First-principles data

[r2SCAN meta-GGA] amorphous InGaZnO4, In atom (bonded to 5 O; 3.43 Å from the defect) at interstitial H (charge +1; as a hydroxyl; nearest metals Zn at 2.3 Å, Ga at 2.5 Å, Zn at 2.6 Å, Ga at 2.7 Å and Zn at 3.4 Å) (remark: not checked against measurements; a learned potential made the glass; without the cell's charged background, about 0.2 eV higher per unit of positive charge; with the core hole its sign may differ): initial-state In 1s binding-energy shift (relative to its element's mean in the defect-free film) = -0.12 eV, initial-state In 1s binding-energy shift (relative to the same atom without the defect) = 0.22 eV